Crystal	System	Theory	Remark	Lowest Xe ion impact energy that can deliver the threshold recoil for any residual damage [eV]	Minimum electron kinetic energy to reach the recoil threshold for any residual lattice damage [keV]
WS2	PKA on the W sublattice, 2H stacking, PKA with 6 bonded S, 150-atom cell, 0 K, lattice from r2SCAN+rVV10, launched along [-1 0.73 0.27 -0.02] (55° from a bonded neighbour), path 0.8 Å from the W atom 3.1 Å in front	r2SCAN molecular dynamics	not checked against measurements; from the kinematics of one head-on collision with a free atom	50.5	1600
Si2N2O	PKA on the N sublattice, sinoite structure, axes c < b < a, PKA bonded to 3 Si, 200-atom supercell, 0 K, recoil about 3° off the line of one of its bonds, towards that neighbour, 3° from the nearest bond direction, 167° from the c axis, impact parameter 0.1 Å to the Si atom 1.7 Å ahead	r2SCAN molecular dynamics	this method missed its lab check in oxides; a lower window of damage may have been missed; from the kinematics of one head-on collision with a free atom	203	339